Computed values

## VRuIr in Cmcm, no. 63
r2SCAN meta-GGA results
EFG tensor eigenvalue Vzz for Ir: 7.32 ×10²¹ V/m²
iridium electric field gradient (EFG) asymmetry parameter: 0.42
Ir quadrupolar coupling magnitude: 144 MHz
Ir NQR frequency ν_NQR (highest line): 74.3 MHz

## PdPt₂In₂ in C2/c, no. 15
r2SCAN meta-GGA results
EFG tensor eigenvalue Vzz for Pt: -19.8 ×10²¹ V/m²
platinum electric field gradient (EFG) asymmetry parameter: 0.41

## RbHgGaF6 in P312
r2SCAN meta-GGA results
EFG tensor eigenvalue Vzz for Hg: 15.6 ×10²¹ V/m²
mercury electric field gradient (EFG) asymmetry parameter: 0.00

## Sc₂ZrIr₂ in P3̄m1, no. 164
r2SCAN meta-GGA results
EFG tensor eigenvalue Vzz for Ir: -8.63 ×10²¹ V/m²
iridium electric field gradient (EFG) asymmetry parameter: 0.00
Ir quadrupolar coupling magnitude: 170 MHz
Ir NQR frequency ν_NQR (highest line): 85.1 MHz

## Na5Os3O12 in P31m
r2SCAN meta-GGA results
EFG tensor eigenvalue Vzz for Os: 21.5 ×10²¹ V/m²
osmium electric field gradient (EFG) asymmetry parameter: 0.33
Os quadrupolar coupling magnitude: 447 MHz
Os NQR frequency ν_NQR (highest line): 228 MHz

## YTi₂CoIr in I4mm, no. 107
r2SCAN meta-GGA results
EFG tensor eigenvalue Vzz for Ir: -9.66 ×10²¹ V/m²
iridium electric field gradient (EFG) asymmetry parameter: 0.00

## V₄Ru₅Ir in C2/m, no. 12
r2SCAN meta-GGA results
EFG tensor eigenvalue Vzz for Ir: -12.4 ×10²¹ V/m²
iridium electric field gradient (EFG) asymmetry parameter: 0.52
Ir quadrupolar coupling magnitude: 244 MHz
Ir NQR frequency ν_NQR (highest line): 128 MHz

## Sr₂IrO₃ in Immm, no. 71
r2SCAN meta-GGA results
EFG tensor eigenvalue Vzz for Ir: -7.64 ×10²¹ V/m²
iridium electric field gradient (EFG) asymmetry parameter: 0.06

## CsRb2Au3P2 in R-3m
r2SCAN+rVV10 results
EFG tensor eigenvalue Vzz for Au: -56.8 ×10²¹ V/m²
gold electric field gradient (EFG) asymmetry parameter: 0.06
Au quadrupolar coupling magnitude: 751 MHz
Au NQR frequency ν_NQR (highest line): 376 MHz

## RhPt₃Al₄ in R3, no. 146
r2SCAN meta-GGA results
EFG tensor eigenvalue Vzz for Pt: 5.19 ×10²¹ V/m²
platinum electric field gradient (EFG) asymmetry parameter: 0.57

## SrMgAu2Sn in I-4m2
r2SCAN meta-GGA results
EFG tensor eigenvalue Vzz for Au: 22.4 ×10²¹ V/m²
gold electric field gradient (EFG) asymmetry parameter: 0.25
Au quadrupolar coupling magnitude: 297 MHz
Au NQR frequency ν_NQR (highest line): 150 MHz

## RbOsTeO₆ in P312, no. 149
r2SCAN meta-GGA results
EFG tensor eigenvalue Vzz for Os: 8.73 ×10²¹ V/m²
osmium electric field gradient (EFG) asymmetry parameter: 0.13

## Ba₂RuAuN in P4/mmm, no. 123
r2SCAN+rVV10 results
EFG tensor eigenvalue Vzz for Au: 2.56 ×10²¹ V/m²
gold electric field gradient (EFG) asymmetry parameter: 0.00
Au quadrupolar coupling magnitude: 33.8 MHz
Au NQR frequency ν_NQR (highest line): 16.9 MHz

## Y₂Pd₃PtIn₂ in P3m1, no. 156
r2SCAN meta-GGA results
EFG tensor eigenvalue Vzz for Pt: -3.55 ×10²¹ V/m²
platinum electric field gradient (EFG) asymmetry parameter: 0.00

## Ni₂PtGe in I4/mcm, no. 140
r2SCAN meta-GGA results
EFG tensor eigenvalue Vzz for Pt: -21.1 ×10²¹ V/m²
platinum electric field gradient (EFG) asymmetry parameter: 0.00

## WNiIr in Imm2, no. 44
r2SCAN meta-GGA results
EFG tensor eigenvalue Vzz for Ir: 10.5 ×10²¹ V/m²
iridium electric field gradient (EFG) asymmetry parameter: 0.23
Ir quadrupolar coupling magnitude: 207 MHz
Ir NQR frequency ν_NQR (highest line): 104 MHz